First-principles data

Task: estimate the r2SCAN result for the Sc₂Co₃Ir (101̄3) surface [P6₃/mmc, No. 194].
Answer: specific surface energy 2.1 J/m^2

Q: What does r²SCAN+rVV10 give for the U₂Tc (131) surface [Cmmm, No. 65]?
A: The specific surface energy is 2.0 J/m^2.

Task: estimate the r2SCAN result for the Na₂AgP (0001) surface [P6₃/mmc, No. 194].
Answer: specific surface energy 0.3 J/m^2

Q: What does r²SCAN+rVV10 give for the (201) surface of Gd2Os [Pnma]?
A: The specific surface energy is 1.2 J/m^2.

Task: estimate the LDA result for the (131) surface of LaPd3Pt2 [Cmmm].
Answer: specific surface energy 1.8 J/m^2

Q: What does r2SCAN give for the Y₁₁Ni₄In₉ (120) surface [Cmmm, No. 65]?
A: The specific surface energy is 1.2 J/m^2.

Task: estimate the r2SCAN result for the Mg₄NiRh₃ (112̄0) surface [R3̄m, No. 166] (spin polarisation off).
Answer: specific surface energy 1.7 J/m^2

Task: estimate the r2SCAN result for the (102) surface of Cs2FeO4 [Pnma].
Answer: specific surface energy 0.2 J/m^2

Q: What does r2SCAN give for the Zr₄PdGa (111) surface [I422, No. 97]?
A: The specific surface energy is 1.8 J/m^2.

Task: estimate the r2SCAN result for the Sc₂TiPt₃ (001) surface [Immm, No. 71].
Answer: specific surface energy 1.3 J/m^2

Q: What does r2SCAN give for the (11-22) surface of KTiIO6 [P312]?
A: The specific surface energy is 0.6 J/m^2.

Task: estimate the r2SCAN result for the Ag₁₆ScGa₇B₈S₃₂ (110) surface [I4̄, No. 82].
Answer: specific surface energy 0.4 J/m^2